Pb4SnS3Se2 (space group I4/mmm) (+2.4% biaxial strain in the (110) plane) was studied in LAK, where its theoretical direct band gap equals 0.749 eV.